First-principles data

r2SCAN+D3(BJ)-ATM predicts that LiZnSO4F [C2/c] has a theoretical smallest direct gap of 5.561 eV.